{"compound": "SrAlSiN₃(100) surface", "space_group": "Cc, no. 9", "method": "r²SCAN", "remark": "may be polar", "specific surface energy [J/m^2]": 1.88}
{"compound": "A-site-ordered perovskite SrCu₃Sn₄O₁₂(100) surface", "method": "r²SCAN", "specific surface energy [J/m^2]": 2.50}
{"compound": "CuScSe₂(101) surface", "space_group": "I4̄2d, no. 122", "method": "r²SCAN+rVV10", "specific surface energy [J/m^2]": 0.51}
{"compound": "NbMoAl6", "space_group": "P4/mmm", "system": "(111) surface", "method": "r²SCAN", "specific surface energy [J/m^2]": 1.67}
{"compound": "half-Heusler MnNiSb(331) surface", "method": "r²SCAN", "specific surface energy [J/m^2]": 1.36}
{"compound": "Sc₃Sn(101̄0) surface", "space_group": "P6₃/mmc, no. 194", "method": "r²SCAN", "specific surface energy [J/m^2]": 1.17}
{"compound": "AgGa₅S₈(001) surface", "space_group": "P4̄2m, no. 111", "method": "r²SCAN", "remark": "may be polar", "specific surface energy [J/m^2]": 0.55}
{"compound": "Cs₂Al₂Sb₂O₇(0001) surface", "space_group": "P3̄m1, no. 164", "method": "r²SCAN", "specific surface energy [J/m^2]": 0.13}
{"compound": "MoCoSi(210) surface", "space_group": "Pnma, no. 62", "method": "r²SCAN", "specific surface energy [J/m^2]": 2.47}
{"compound": "GeS2", "space_group": "Ibam", "system": "(130) surface", "method": "r²SCAN+rVV10", "specific surface energy [J/m^2]": 0.13}
{"compound": "C₆O₃N₆(123̄1) surface", "space_group": "P6₃/m, no. 176", "method": "r²SCAN+D4", "specific surface energy [J/m^2]": 0.11}
{"compound": "Ca₃AsP₂(112̄2) surface", "space_group": "P6̄2m, no. 189", "method": "r²SCAN", "remark": "may be polar", "specific surface energy [J/m^2]": 0.87}